Task: estimate the r2SCAN+D3(BJ) result for a free-standing 2D crystal of LiH2N (space group C2/c, monoclinic) (layer count 3).
Answer: ionization energy 4.54 eV

Task: estimate the r2SCAN result for N at the O position (N_O) (site 3 of 7) in dipotassium dimolybdate (space group P-1, triclinic) (1 out of 28).
Answer: computed gap between filled and empty levels 1.598 eV

Task: estimate the r2SCAN+rVV10 result for a sheet of TaMoS3Te (space group P2/m) (3 layers).
Answer: computed band gap 0.00 eV

Task: estimate the r2SCAN+SOC result for In at the Zn position (In_Zn) in Zn2Au2LaBa (space group P-3m1, trigonal) (1 out of 8).
Answer: density of states within about 0.4 eV of the Fermi level 0.681 states/eV per atom

Q: What does r2SCAN give for Mo at the Mn position (Mo_Mn) (site 1 of 2) in Mn5MgO8 (space group I-4m2, tetragonal) (1 out of 10) (remark: not the ground state)?
A: The lattice constant a is 5.918 Å, the lattice constant c is 9.052 Å, the mean distance from the doped site to its 4 nearest neighbours is 1.850 Å and the change in volume per atom is 1.882 %.

Q: What does PET-OMat-S (machine-learned potential) give for Al3NiCo4 (space group R3m, rhombohedral)?
A: The shear modulus (Hill average) is 70.48 GPa, the Young's modulus (Hill average) is 181.9 GPa, the elastic constant C11 is 233.0 GPa, the elastic constant C12 is 109.6 GPa, the elastic constant C13 is 76.83 GPa and the elastic constant C33 is 310.6 GPa.

Q: What does HSE06 give for P substituting for Te (site 1 of 3) in Pt3PdTe8 (space group C2/m) (1 in 24) (remark: doubtful: the cells may differ in a second way, such as a distortion that only some of them made, so their differences needn't come from the stated change)?
A: The density of states within about 0.4 eV of the Fermi level is 0.247 states/eV per atom.

Task: estimate the HSE06 result for AlCuMg14 (space group P-6m2, hexagonal).
Answer: density of states within about 0.4 eV of the Fermi level 0.288 states/eV per atom

Q: What does PBEsol give for the (11-20) facet of AuBa2P (space group R3m, rhombohedral) (9.1 Å thick)?
A: The surface energy is 0.39 J/m².

Q: What does HSE12 give for the (11-20) facet of Pd2Co5Fe (space group P3m1, trigonal) (5.1 Å thick) (remark: doubtful: it includes the strain energy of another functional's geometry)?
A: The surface energy is 1.61 J/m².

Task: estimate the PBEsol result for the (010) facet of TiRb2F5 (space group Immm, orthorhombic) (9.5 Å thick).
Answer: work function 3.05 eV

Q: What does r2SCAN give for the (110) facet of V2Y2O7 (space group C2/m, monoclinic) (10.7 Å thick)?
A: The surface energy is 0.99 J/m².